[r²SCAN+U] Co₃(AsO₄)₂ [#14]: convex hull distance ΔE_hull = 0.0 meV atom⁻¹, calculated density = 5.16 g/cm3 [lab value: density = 5.2 g/cm³ (single crystal, X-ray density, X-ray diffraction)]
[r2SCAN] Pd2Pt3Au [C2/m]: perceptual lightness L* = 88, CIELAB a* = 0.00, CIELAB b* = 5, CIELAB chroma C* = 5
[r²SCAN shifted to the HSE06 gap] Bi2TeO6 [P21/c]: principal index of refraction at λ = 589 nm with vibration direction 17° from c = 2.05, n_b(589 nm) = 2.08, index of refraction at 16° to the a-axis for a wavelength of 589 nm = 2.12
[r²SCAN shifted to the HSE06 gap] CdReO₄I [#12]: long-wavelength limit of the optical refractive index n_∞ = 1.93, electronic dielectric constant = 3.72, n at 589 nm = 2.00, optical birefringence (λ → ∞) = 0.101, birefringence at 589 nm = 0.116, Abbe value = 18
[r2SCAN] V3Mo8 [C2/m]: ⟨q_Bader⟩(V) = 0.71 e, ⟨q_Bader⟩(Mo) = -0.27 e
[r2SCAN] Na₃Mn₂InS₆ [#2]: site-averaged Mn spin moment (incl. induced contributions) = 3.95 μB
[r2SCAN] Fe₂CuAl₃ [#123]: net spin moment = 0.0 Bohr magnetons per atom
[r2SCAN] ScZr2Ti2 [P4/mbm]: nearest-neighbour Ti–Ti distance = 2.79 Å, shortest Zr–Ti bond length = 2.88 Å, shortest Sc–Ti bond length = 3.10 Å